formula; symmetry; theory; remark; formation energy from the elements [eV per atom]; measured
La2MoO6; I4_1/acd, tetragonal; hybrid DFT (HSE06); -; -3.00; -
NiAuSnSb; P3m1, trigonal; DFT-PBEsol; -; -0.24; -
Zr2TaWSi2; Pmn2_1, orthorhombic; TM; doubtful: it includes the strain energy of another functional's geometry; -0.83; -
Ru2CoNiGe4; Cm; PET-OMat-S (machine-learned potential); -; -0.20; -
BaIr4In6; I-42m; MS-PBEl; doubtful: it includes the strain energy of another functional's geometry; -0.18; -
Cd2GeAs4; Pnma, orthorhombic; hybrid DFT (HSE06); -; -0.16; -
La8P4Se2S; C2/m, monoclinic; hybrid DFT (HSE06); -; -1.90; -
Hf4Pt2NiPdGe4; Cm, monoclinic; BLYP; doubtful: it includes the strain energy of another functional's geometry; -0.75; -
LiNbO3-type ZnSnO3; R3c, rhombohedral; MACE-MPA-0 (machine-learned potential); -; -1.68; -
Co2Pt2Cu; Imm2; SevenNet-0 (machine-learned potential); -; 0.04; -
MgTe; P4_2/mnm, tetragonal; hybrid DFT (HSE06); -; -1.01; MgTe (phase not stated): formation enthalpy = -209.3 kJ/mol (298.15 K)
LaNiAu2; Cmcm, orthorhombic; r2SCAN+rVV10; -; -0.61; -